Computed values

compound; case; theory; remark; ¹¹⁵In C_Q [MHz]
amorphous oxide with a metal composition of In:Ga:Zn = 3:1:1; In atom (bonded to 5 O at 2.10 to 2.27 Å), melt-quench model no. 3, without defects; LAK on r²SCAN geometries; "such values missed their lab check, which had only other elements; a learned potential made the glass"; 182
amorphous-phase InGaZnO4; "In atom (bonded to 5 O; to 6 O without the defect; 2.40 Å from the defect) at an O vacancy (charge 0; the missing O was bonded to 2 In and 2 Zn; nearest metals In at 1.7 Å, Zn at 1.8 Å, In at 2.4 Å, Ga at 3.0 Å and Zn at 3.5 Å)"; HSE06 on r²SCAN geometries; "such values missed their lab check, which had only other elements; a learned potential made the glass; includes a lasting rearrangement of the glass"; 204